DFT results

compound & case & theory & remark & out-of-plane polar shift between the cation and anion sublattices at cation layer 2 [Å] & out-of-plane polar shift between the cation and anion sublattices at cation layer 3 [Å] & out-of-plane polar shift between the cation and anion sublattices at cation layer 4 [Å] & out-of-plane polar shift between the cation and anion sublattices at cation layer 5 [Å] & out-of-plane polar shift between the cation and anion sublattices at cation layer 6 [Å] & out-of-plane polar shift between the cation and anion sublattices at cation layer 7 [Å] \\
\hline
W/o-Hf0.5Zr0.5O2/W stack in short circuit ((001)-oriented Pca2_1 film, (110)-oriented metal) & 8 cation planes thick, ordered alloy, bcc W strained to fit the film, single domain, polarization counted from cubic fluorite, with Ge in place of all the outermost cations at its top interface, polarized toward the top interface, planes counted from the interface that the polarization points away from & r2SCAN+rVV10 & not checked against measurements; an interface reacted & 0.27 & 0.28 & 0.28 & 0.28 & 0.29 & 0.30 \\
Mo/o-Hf0.5Zr0.5O2/Mo stack in short circuit ((001)-oriented Pca2_1 film, (110)-oriented metal) & 8 cation planes, ordered alloy film, bcc Mo strained in-plane to the film, monodomain with abrupt interfaces, P from cubic fluorite, up-polarized (bottom to top), one interstitial O between planes 6 and 7 of cations from the bottom, density one per 79 Å², neutral cell, planes numbered from the interface P points away from & r2SCAN+rVV10 & not checked against measurements & 0.29 & 0.30 & 0.31 & 0.31 & 0.31 & 0.21 \\